{"formula": "amorphous MoO3 with 4.1 OH/nm² (model of the native oxide on Mo)", "case": "bis(tert-butylimido)bis(dimethylamido)molybdenum adsorbed, surface cell area 1.46 nm²", "xc": "rev-vdW-DF2//r²SCAN+rVV10", "remark": "not checked against measurements; an electron probably moves on adsorption; one patch of a glass that a learned potential made; the adsorbed molecule is an ion", "energy of molecular adsorption, with negative values meaning bound [eV]": -1.24}
{"formula": "0.50 ML O/Mo(110) in the (2×1) phase (3-fold hollow sites)", "case": "tricarbonyl(2,3-dimethylbutadiene)ruthenium adsorbed, surface cell area 1.12 nm²", "xc": "rev-vdW-DF2//r²SCAN+rVV10", "remark": "not checked against measurements; includes a rearrangement of the surface", "energy of molecular adsorption, with negative values meaning bound [eV]": -1.99}
{"formula": "clean ruthenium (0001) surface", "case": "H2O adsorbed on a full inhibitor layer of butylamine (bound by BuNH2 → C4H10N* + ½ H2; 2.5 per nm²), surface cell area 1.57 nm²", "xc": "rev-vdW-DF2//r²SCAN+rVV10", "remark": "r2SCAN+rVV10 missed its lab check on layers' densities and losses", "energy of molecular adsorption, with negative values meaning bound [eV]": -0.59}
{"formula": "cobalt (0001) with 100% of its fcc hollows filled by adsorbed H", "case": "HfCl4 adsorbed, surface cell area 0.84 nm²", "xc": "optB88-vdW//r²SCAN+rVV10", "remark": "not checked against measurements", "energy of molecular adsorption, with negative values meaning bound [eV]": -0.56}
{"formula": "clean TiN(100)", "case": "bis(ethylcyclopentadienyl)ruthenium adsorbed on a full inhibitor layer of acetic acid (bound by AcOH → C2H3O2* + ½ H2; 5.6 per nm²), less one molecule per cell,, surface cell area 1.78 nm²", "xc": "optB88-vdW//r²SCAN+rVV10", "remark": "not checked against measurements; its electronic state is in doubt", "energy of molecular adsorption, with negative values meaning bound [eV]": -1.48}
{"formula": "amorphous HfO2 with 6.7 OH/nm²", "case": "(cyclopentadienyl)tris(dimethylamido)hafnium adsorbed on a full inhibitor layer of butylamine (bound by BuNH2 + OH* → C4H10N* + H2O; 4.2 per nm²), surface cell area 1.19 nm²", "xc": "HSE06-D3(BJ)//r²SCAN+rVV10", "remark": "not checked against measurements; one patch of a glass that a learned potential made", "energy of molecular adsorption, with negative values meaning bound [eV]": -0.84}
{"formula": "clean NiAl(110)", "case": "H2 adsorbed, surface cell area 0.92 nm²", "xc": "rev-vdW-DF2//r²SCAN+rVV10", "remark": "not checked against measurements", "energy of molecular adsorption, with negative values meaning bound [eV]": 0.09}
{"formula": "a-Si3N4 with 4.3 NH2/nm² and 4.3 NH/nm²", "case": "tricarbonyl(trimethylenemethane)ruthenium adsorbed on a full inhibitor layer of hexafluoroacetylacetone (enol) (bound by Hhfac + NH2* → C5HO2F6* + NH3; 1.7 per nm²), surface cell area 1.16 nm²", "xc": "r²SCAN+rVV10", "remark": "not checked against measurements; one patch of a glass that a learned potential made; the slab has a lower form", "energy of molecular adsorption, with negative values meaning bound [eV]": -0.56}